First-principles data

rVV10 predicts that monoclinic In2Te5 [C2/m] (uniaxial strain ∥ [010]: +2.25%) has a lowest optical phonon frequency at Γ (imaginary shown as negative) of 31.85 cm-1.
r²SCAN predicts that orthorhombic Cd3S2Se [Imm2] has a mean atomic volume of 26.5 Å3/atom.
MACE-MPA-0 (machine-learned potential) gives orthorhombic HfS2 [Pca2_1] a formation energy from the elements of -1.40 eV per atom.
DD-r²SCANH gives SrZn2F6 [C2/m] (+1.2% biaxial strain in the (001) plane) a theoretical band gap Eg of 10.61 eV.